Q: What does DFT-PBE give for sinoite (disilicon dinitride oxide) (remark: doubtful: it includes the strain energy of another functional's geometry)?
A: The formation energy from the elements is -1.69 eV atom⁻¹.
Experimentally, it has a formation enthalpy of -925 kJ/mol, or -1.917 eV/atom (sinoite, 298.15 K).

Task: estimate the PET-MAD-S 1.6 (machine-learned potential) result for MnP-type palladium monosilicide.
Answer: formation energy from the elements -0.51 eV atom⁻¹
Measurements on PdSi (Pnma) find a formation enthalpy of -54 kJ/mol, or -0.28 eV/atom.

Task: estimate the rSCAN result for cubic cobalt gallate (#227) (remark: doubtful: it includes the strain energy of another functional's geometry).
Answer: formation energy from the elements -1.84 eV atom⁻¹

Task: estimate the MACE-MPA-0 (machine-learned potential) result for cubic arsenic monoselenide (#225).
Answer: formation energy from the elements 0.11 eV atom⁻¹
When As4Se4 (monoclinic, P21/c) is measured, the formation enthalpy is -154 kJ/mol (298.15 K).

Task: estimate the SevenNet-0 (machine-learned potential) result for hexagonal ordered Si0.5Ge0.5 (#194) (remark: doubtful: it relaxed to a cell whose proportions differ from the given one's by over 8%).
Answer: formation energy from the elements 0.28 eV atom⁻¹

Task: estimate the DFT (r2SCAN) result for tetragonal niobium(IV) oxide (#141) (remark: doubtful: it includes the strain energy of another functional's geometry).
Answer: formation energy from the elements -2.77 eV atom⁻¹
Experiment gives NbO2 (I41/a) a formation enthalpy of -190 kcal/mol (298 K).

Q: What does DFT-PBE give for ZrNbCN (P3m1)?
A: The formation energy from the elements is -1.06 eV atom⁻¹.

Q: What does DFT (LDA) give for Cd4SSe2Te (Pm) (remark: doubtful: it includes the strain energy of another functional's geometry)?
A: The formation energy from the elements is -0.49 eV atom⁻¹.